DFT results

1. PtSn₂ZrSe₈ (P2/m): HSE06+D3 min. Se–1NN distance 2.491 Å, longest Se–X distance (X = first-shell neighbor) 2.718 Å
2. silicon diselenide (P2₁/c): HSE06 hybrid DFT min. Se–1NN distance 2.277 Å, longest Se–X distance (X = first-shell neighbor) 2.299 Å
3. Cd₈Mg₂S₆TeSe₃ (Pm): r2SCAN meta-GGA min. Se–1NN distance 2.535 Å, longest Se–X distance (X = first-shell neighbor) 2.687 Å
4. cobalt diselenide (C2/m): r2SCAN meta-GGA min. Se–1NN distance 2.332 Å, longest Se–X distance (X = first-shell neighbor) 2.579 Å
5. Ag₄Y₄Se₃STe₄ (Pm): HSE06 hybrid DFT min. Se–1NN distance 2.762 Å, longest Se–X distance (X = first-shell neighbor) 3.397 Å
6. In₄S₂Se₃Te (Pm): r2SCAN+D3(BJ) min. Se–1NN distance 2.557 Å, longest Se–X distance (X = first-shell neighbor) 2.723 Å
7. Ge₄SSe₃ (Pm): r2SCAN+rVV10 min. Se–1NN distance 2.549 Å, longest Se–X distance (X = first-shell neighbor) 2.569 Å
8. PtTi₂Se₆ (C2/m): r2SCAN+D3(BJ) min. Se–1NN distance 2.511 Å, longest Se–X distance (X = first-shell neighbor) 2.564 Å
9. TaHf₂Se₄Te₂ (C2/m): r2SCAN+D3(BJ) min. Se–1NN distance 2.622 Å, longest Se–X distance (X = first-shell neighbor) 2.699 Å
10. indium(I) selenide (C2/m): DFT (PBEsol) min. Se–1NN distance 2.774 Å, longest Se–X distance (X = first-shell neighbor) 2.901 Å
11. Sn₂MoS₄Se₂ (C2/m): r2SCAN+rVV10 min. Se–1NN distance 2.600 Å, longest Se–X distance (X = first-shell neighbor) 2.678 Å
12. SnGe₂SSe₅ (Cm): HSE06+D3 min. Se–1NN distance 2.529 Å, longest Se–X distance (X = first-shell neighbor) 2.684 Å
13. Sb₆TeSe₃ (Pm): r2SCAN meta-GGA min. Se–1NN distance 2.810 Å, longest Se–X distance (X = first-shell neighbor) 3.720 Å
14. PdGeS₂Se (C2/m): r2SCAN+rVV10 min. Se–1NN distance 2.378 Å, longest Se–X distance (X = first-shell neighbor) 2.440 Å
15. Se₂S (P2₁): HSE06+D3 min. Se–1NN distance 2.200 Å
16. NbYSe₄ (C2/c): r2SCAN meta-GGA min. Se–1NN distance 2.443 Å, longest Se–X distance (X = first-shell neighbor) 3.021 Å
17. Pt₂Zr₂Se₅Te₃ (Pm): r2SCAN+rVV10 min. Se–1NN distance 2.539 Å, longest Se–X distance (X = first-shell neighbor) 2.809 Å
18. Sb₈Se₅STe₆ (Cm): r2SCAN+D3(BJ) min. Se–1NN distance 2.771 Å, longest Se–X distance (X = first-shell neighbor) 2.879 Å
19. V₂Se₃ (C2/m): r2SCAN+D3(BJ) min. Se–1NN distance 2.423 Å, longest Se–X distance (X = first-shell neighbor) 2.557 Å
20. SnZnCu₂S₃Se (Cc): r2SCAN meta-GGA min. Se–1NN distance 2.451 Å, longest Se–X distance (X = first-shell neighbor) 2.551 Å
21. beta-gallium(III) selenide: r2SCAN meta-GGA min. Se–1NN distance 2.337 Å, longest Se–X distance (X = first-shell neighbor) 2.470 Å
22. Ge7Se6Te (C2/m): r2SCAN meta-GGA min. Se–1NN distance 2.734 Å, longest Se–X distance (X = first-shell neighbor) 2.937 Å
23. Cd₂Pb₄TeSSe₄ (C2): HSE06 hybrid DFT min. Se–1NN distance 2.756 Å, longest Se–X distance (X = first-shell neighbor) 3.192 Å
24. Zn₄Cd₃SSe₆ (Cm): HSE06 hybrid DFT min. Se–1NN distance 2.455 Å, longest Se–X distance (X = first-shell neighbor) 2.652 Å